Sr6Mn2Fe2O13 [P4/mmm], element: O, hole: whole by r²SCAN, with a whole hole -> energy of the first inflection in the oxygen K-edge XANES in the full core-hole (FCH) approximation 529.0 eV, full-core-hole first-peak position in O 1s XAS 529.6 eV, O K-edge XANES first-peak cross section (full core hole) 0.528 Mb, energy of the strongest O K-edge peak (full core hole) 535.9 eV